Task: estimate the DFT (r2SCAN) result for Hf2AgN (space group P63/mmc).
Answer: density ρ 12.42 g/cm³, ΔE vs. competing phases 102 meV atom⁻¹, cohesive energy 6.07 eV per atom and N(EF) 0.27 per eV per atom

Q: What does r²SCAN+rVV10 give for the (11-20) facet of trigonal HfN2Zn (space group P3m1, No. 156)?
A: The γ_surf is 1.98 J/m².

Task: estimate the HSEsol result for HgZn16Be15Te32 (space group I-4m2).
Answer: calculated VBM–CBM gap 2.48 eV

Task: estimate the DFT (r2SCAN) result for the neutral oxygen vacancy (VO) in orthorhombic CdO3Zn2 (space group Cmc2_1, No. 36) (O-rich chemical potentials).
Answer: E_f 3.39 eV

Q: What does DFT (r2SCAN) give for rhombohedral AlFe3Tb2 (space group R-3m, No. 166) (remark: 4f moments left out)?
A: The largest site-resolved magnetic moment is 2.56 μ_B, the magnetisation μ0M is 0.00 T, the magnitude of the spin polarization at the Fermi level is 0.00 % and the energy change from FM to the most stable non-FM ordering is -105 meV per magnetic atom.

Task: estimate the DFT (r2SCAN) result for HfZrSb (space group Pnma).
Answer: average volume per atom 22.3 Å^3/atom

Q: What does hybrid DFT (HSE06) give for inverse spinel O4SnZn2 (space group Imma, No. 74)?
A: The lowest energy change on exchanging the positions of two dissimilar atoms is 0.49 eV.

Q: What does DFT (r2SCAN) give for monoclinic BaF7GaMn (space group C2/c, No. 15)?
A: The magnetic moment per atom is 0.00 μ_B/atom.

Task: estimate the HSE06 with spin-orbit coupling where it matters, at 300 K result for stannite-type CdCu2SnTe4 (carriers: holes).
Answer: HSE06 hole DOS mass 0.51 m_0

Q: What does r²SCAN+rVV10 give for the (1 0 0) facet of monoclinic O9ScV3 (space group C2/c, No. 15)?
A: The semi-local DFT ionization potential (IP) is 8.31 eV and the electron affinity at the semilocal level is 5.33 eV.

Q: What does r²SCAN+rVV10 give for the (1 0 2) facet of tetragonal Ag2Bi2Sr (space group P4/nmm, No. 129)?
A: The workfunction is 3.80 eV.

Task: estimate the r²SCAN, against HSE06's band edges result for the hydrogen interstitial (H(i)) in tetragonal Ag2AlBS4 (space group I-4, No. 82).
Answer: donor ionisation energy (EC − ED) 1.74 eV, depth ΔE of the deepest defect level from the closer of Ec and Ev 1.49 eV, acceptor transition level relative to the valence band maximum 1.49 eV and defect formation energy of interstitial hydrogen in the +1 charge state for EF at the top of the valence band 0.40 eV

Q: What does hybrid DFT (HSE06) give for orthorhombic In2O5V (space group Pnma, No. 62) (remark: the magnetic order is undecided)?
A: The largest site-resolved magnetic moment is 0.73 μ_B and the magnetisation μ0M is 0.13 T.

Task: estimate the DFT (r2SCAN) result for La3ZnN (space group Pnma).
Answer: average volume per atom 25.9 Å^3/atom

Task: estimate the DFT (r2SCAN) result for Mn6GaSnC2 (space group P4/mmm).
Answer: ΔHf -0.13 eV per atom

Q: What does DFT (r2SCAN) give for orthorhombic C3Ta2Zr (space group Immm, No. 71)?
A: The density ρ is 11.60 g/cm³, the ΔE vs. competing phases is 11 meV atom⁻¹, the cohesive energy is 8.22 eV per atom and the N(EF) is 0.27 per eV per atom.

Q: What does DFT (r2SCAN) give for monoclinic Ir2OY6 (space group P2_1/c, No. 14)?
A: The G-modulus is 29 GPa and the Young modulus is 76 GPa.

Task: estimate the r²SCAN+rVV10 result for the neutral oxygen vacancy (VO) in lanarkite-type MoO5Pb2 (O-rich chemical potentials).
Answer: E_f 4.07 eV

Q: What does r²SCAN+rVV10 give for the (0001) surface of BiScTeO6 (space group P-31c) (against: Si)?
A: The semi-local DFT ionization potential (IP) is 5.54 eV and the electron affinity at the semilocal level is 2.91 eV.

Q: What does DFT (r2SCAN) give for tetragonal Ag4In8Sr (space group I4/mmm, No. 139)?
A: The G-modulus is 18 GPa and the Young modulus is 49 GPa.

Q: What does DFT (r2SCAN) give for monoclinic InNTi4 (space group C2/m, No. 12)?
A: The density ρ is 5.74 g/cm³, the ΔE vs. competing phases is 71 meV atom⁻¹, the cohesive energy is 5.11 eV per atom and the N(EF) is 0.71 per eV per atom.

Q: What does DFT (r2SCAN) give for tetragonal As4MoTa4 (space group I4/m, No. 87)?
A: The average volume per atom is 18.2 Å^3/atom.

Task: estimate the RPBE result for the (10-10) surface of Hf10In3Sb3 (space group P-62m) (slab: large).
Answer: H adsorption energy (RPBE) -0.81 eV

Q: What does r²SCAN+rVV10 give for hexagonal HfSe (space group P-6m2, No. 187)?
A: The ΔHf is -1.38 eV per atom.